Calculated properties

Sc2MgSiO6 (space group R3) by HSE06 → computed smallest direct gap 6.594 eV
Al2MgSe4 (space group I-4) by r²SCAN → lowest optical phonon at the zone centre (negative if imaginary) 84.58 cm⁻¹, mean electronic relative permittivity 4.923, long-wavelength refractive index (mean over directions) 2.219, birefringence (extraordinary less ordinary index) 0.035